Simulation summary

an O vacancy with added H near the interface of orthorhombic Hf0.5Zr0.5O2(100) on amorphous SiO2, 0.7 Å into the orthorhombic Hf0.5Zr0.5O2 from interface 1 | HISS (remark: one site in one model; shallow levels aren't counted; the passivant doesn't stay bonded at the defect; includes a wider rearrangement of the stack; its depth differs with its charge) | favoured charge state with the Fermi level at the valence band edge of orthorhombic Hf$_{0.5}$Zr$_{0.5}$O$_2$ 3 e | favored charge state at E$_F$ = E$_C$ of orthorhombic Hf$_{0.5}$Zr$_{0.5}$O$_2$ 0.00 e